Simulation summary

- NiC₂N₂S₂ in C2/m, neutral N vacancy, pure-element reservoirs, 42-atom supercell: r2SCAN (remark: doubtful: it includes the strain energy of another functional's geometry) defect formation energy 2.48 eV
- KLaO₂ in P6₃/mmc, neutral K vacancy, pure-element reservoirs, 32-atom supercell: r2SCAN defect formation energy 3.72 eV
- Sr2PtZn3Ga4 in P-4m2, neutral Pt-on-Zn antisite (5-fold site), 30-atom cell, from the pure elements: HSE06 (remark: doubtful: it includes the strain energy of another functional's geometry) defect formation energy -1.73 eV
- BaCoS₂O₈ in R3̄, neutral Co vacancy, pure-element reservoirs, 48-atom supercell: r²SCAN+rVV10 defect formation energy 4.71 eV
- YSc5N6 in P4/mmm, neutral Y-on-Sc antisite (site 3 of 3), 48-atom cell, from the pure elements: r2SCAN defect formation energy 0.83 eV
- Zr₃PtNi₂Zn₃ in P31m, neutral Zr vacancy, pure-element reservoirs, 27-atom supercell: HSE06 (remark: doubtful: it includes the strain energy of another functional's geometry) defect formation energy 2.00 eV
- Y₂Sc₃InN₆ in P2/m, neutral Sc antisite on the Y site, pure-element reservoirs, 24-atom supercell: optB88-vdW (remark: doubtful: it includes the strain energy of another functional's geometry) defect formation energy -0.44 eV
- ScTiIrCo in F4̄3m, neutral Ir vacancy, pure-element reservoirs, 32-atom supercell: LDA (remark: doubtful) defect formation energy 2.07 eV
- TaFePt14 in P4/mmm, neutral Fe-on-Pt antisite (site 3 of 5), 32-atom cell, from the pure elements: r2SCAN defect formation energy -0.47 eV
- ZrBr2I2 in P-1, neutral Zr vacancy, 30-atom cell, from the pure elements: r²SCAN+D3(BJ) defect formation energy 7.99 eV
- ZrSnS₄, neutral S antisite on the Sn site in a sheet, pure-element reservoirs, 36-atom supercell: PET-MAD-S 1.6 (machine-learned potential) defect formation energy 3.23 eV
- ordered Sn₀.₁Ge₀.₃Si₀.₆ in I4̄m2, neutral H interstitial, pure-element reservoirs, 30-atom supercell: r²SCAN+SOC (remark: doubtful: it includes the strain energy of another functional's geometry) defect formation energy 1.64 eV
- Cd3HgS4 in P1, neutral S vacancy (site 1 of 8), 32-atom cell, from the pure elements: HSE06 (remark: doubtful: it includes the strain energy of another functional's geometry) defect formation energy 1.96 eV
- Ba₂MgAl₇ in P4̄m2, neutral Al vacancy (site 3 of 5), pure-element reservoirs, 30-atom supercell: MACE-MPA-0 (machine-learned potential) defect formation energy 1.14 eV
- K4GaBr5 in I4, neutral Br vacancy (6-fold site), 30-atom cell, from the pure elements: SCAN+rVV10 (remark: doubtful: it includes the strain energy of another functional's geometry) defect formation energy 4.16 eV
- WTlOBr4 in C2/m, neutral Br vacancy (site 1 of 2), 28-atom cell, from the pure elements: PBEsol (remark: doubtful: it includes the strain energy of another functional's geometry) defect formation energy 2.40 eV
- Ti₃Nb₃Ir₂ in R32, neutral Nb vacancy, pure-element reservoirs, 32-atom supercell: r2SCAN defect formation energy 2.95 eV
- TiCrIr₆ in P4/mmm, neutral Cr antisite on the Ti site, pure-element reservoirs, 32-atom supercell: r²SCAN+rVV10 (remark: doubtful: it includes the strain energy of another functional's geometry) defect formation energy 2.02 eV
- SiGe in P21/m, neutral Ge-on-Si antisite (next to 3 Ge and 1 Si), 48-atom cell, Ge-rich: PBEsol defect formation energy 0.01 eV
- UCu₄Al₈ in I4/mmm, neutral U antisite on the Al site (12-fold site), pure-element reservoirs, 26-atom supercell: PBEsol defect formation energy 2.01 eV
- Ir₅Co₇ in Pmm2, neutral Co vacancy (site 4 of 7), 48-atom cell, Ir-rich growth conditions: r2SCAN defect formation energy 1.78 eV
- Pb₄Sn₃S₆Se in Cm, neutral Pb vacancy (site 1 of 4), pure-element reservoirs, 42-atom supercell: PBEsol (remark: doubtful) defect formation energy 1.10 eV
- Zr2Ti3NbN6 in Pm, neutral Zr-on-Ti antisite (site 1 of 3), 24-atom cell, from the pure elements: PET-OMat-S (machine-learned potential) defect formation energy 0.00 eV
- La2Ni4InGa3 in P-4m2, neutral Ga-on-La antisite, 30-atom cell, from the pure elements: r²SCAN+rVV10+SOC (remark: doubtful: it includes the strain energy of another functional's geometry) defect formation energy 3.26 eV
- Ga₄Al₃As₇ in Imm2, neutral Al antisite on the Ga site (site 1 of 4), pure-element reservoirs, 28-atom supercell: r2SCAN (remark: doubtful: it includes the strain energy of another functional's geometry) defect formation energy -0.36 eV
- NaAgGa₂S₄ in I4̄, neutral S antisite on the Ag site, pure-element reservoirs, 32-atom supercell: PBEsol defect formation energy 1.86 eV
- ordered W₀.₈₇₅Mo₀.₁₂₅ in R3̄m, neutral N interstitial, 32-atom cell, W-rich growth conditions: r2SCAN defect formation energy 1.30 eV
- ordered Hf₀.₅Zr₀.₅Cr₂ in F4̄3m, neutral Zr antisite on the Hf site, pure-element reservoirs, 24-atom supercell: r²SCAN-L defect formation energy 0.23 eV
- BaIrRhO₆ in P312, neutral F interstitial, pure-element reservoirs, 27-atom supercell: r2SCAN defect formation energy -1.00 eV
- Zr₂AgIn in I4/mmm, neutral Ag vacancy, pure-element reservoirs, 32-atom supercell: HSE06 (remark: doubtful: it includes the strain energy of another functional's geometry) defect formation energy 1.88 eV
- YRuIn₅ in P4/mmm, neutral interstitial Y, pure-element reservoirs, 28-atom supercell: vdW-DF3-opt1 (remark: doubtful: it includes the strain energy of another functional's geometry) defect formation energy -0.49 eV
- Ti₂RuPt₅ in Pbam, neutral Ti antisite on the Pt site (site 3 of 3), pure-element reservoirs, 32-atom supercell: PBEsol defect formation energy -0.28 eV